Simulation summary

According to r2SCAN with HSE06 band edges, W_Nb in wolframite InNbO4 (under the most favorable growth conditions for the defect) has an E_f(q = +1, EF = E_VBM) of -3.64 eV, an E_f(q = 0, EF = E_VBM) of 0.22 eV, an E_f(q = -1, EF = E_VBM) of 5.01 eV and an E_f(q = -2, EF = E_VBM) of 9.83 eV.

At the r2SCAN with HSE06 band edges level, Nb_Hf in m-HfO2 (under the most favorable growth conditions for the defect) shows an E_f(q = +1, EF = E_VBM) of -3.37 eV, an E_f(q = 0, EF = E_VBM) of 0.44 eV, an E_f(q = -1, EF = E_VBM) of 4.90 eV, an E_f(q = -2, EF = E_VBM) of 10.55 eV and an E_f(q = -3, EF = E_VBM) of 16.44 eV.

At the r2SCAN with HSE06 band edges level, N_O in monoclinic Sr2GeO4 (P21/c) (Wyckoff 4e, fractional coordinates (0.28, 0.52, 0.06), defect formation energy minimized over allowed chemical potentials) shows an E_f(q = +1, EF = E_VBM) of 0.20 eV.

According to r2SCAN with HSE06 band edges, Sn on Sb's site in WSb2O6 (P-1) (site 2i at 0.38 0.92 0.33, in the growth that favours it most) has an E_f(q = +1, EF = E_VBM) of 0.38 eV.